TiI4/α-Al2O3(0001) adsorption system, fluorinated surface with 15.3 bridging fluorine atoms/nm², adsorbed without dissociation, 0.73/nm²; r²SCAN+rVV10 (remark: not checked against measurements); adsorption energy E_ads (negative = exothermic): -0.45 eV
atomic Cl on F/Si(100)-(2×1) with a single F bonded to every dimer atom, at an adsorbate coverage of 0.85 per square nanometre; r²SCAN+rVV10 (remark: not checked against measurements; a bond of the surface opens); adsorption energy E_ads (negative = exothermic): -2.55 eV; adsorption energy with respect to 1/2 Cl2(g): -1.24 eV
adsorbed SbBr3 on alpha-cristobalite SiO2(101), 4.9 single SiOH/nm², adsorbed without dissociation, 0.61/nm²; RPBE-D3//r²SCAN+rVV10 (remark: the same calculation in r2SCAN+rVV10 missed its lab check); adsorption energy E_ads (negative = exothermic): -0.57 eV